Calculated properties

crystal; symmetry; system; theory; result
HfCu; P-6m2, #187; -; DFT (PBEsol); "density of states within about 0.2 eV of the Fermi energy 0.948 states/eV per atom; mean magnitude of the group velocity on the Fermi surface 3.249 10⁵ m/s"
YAl2; Fd-3m; at 0.5 GPa; DFT (PBEsol); density of states within about 0.2 eV of the Fermi energy 0.612 states/eV per atom
Cu2Co5Ni; P4/mmm, #123; -; DFT (PBEsol); "density of states within about 0.2 eV of the Fermi energy 1.124 states/eV per atom; spin polarisation of the electronic states near the Fermi level -71.55 %; largest local spin magnetic moment μ_spin 1.625 μ_B"
V4C3N; Pm-3m, #221; -; DFT (PBE); density of states within about 0.2 eV of the Fermi energy 0.585 states/eV per atom